Computed values

tetragonal hafnium silicon selenide (HfSiSe) (P4/nmm) by r²SCAN → median-to-maximum ratio of the plasma frequencies along the three principal axes 1, total solar absorptance of a smooth, flat surface 56 %, T_vis (daylight, 200 nm thick film) 0.00 %, plasmonic FOM (−Re ε/Im ε) at 555 nm 0.00, 555 nm reflectivity 34 %, absolute reflectance anisotropy between polarizations at 555 nm 4 points
Er4UC4 (C2/m) by r²SCAN → median-to-maximum ratio of the plasma frequencies along the three principal axes 0.77, total solar absorptance of a smooth, flat surface 60 %, T_vis (daylight, 200 nm thick film) 0.00 %, plasmonic FOM (−Re ε/Im ε) at 555 nm 0.00, 555 nm reflectivity 42 %, absolute reflectance anisotropy between polarizations at 555 nm 5 points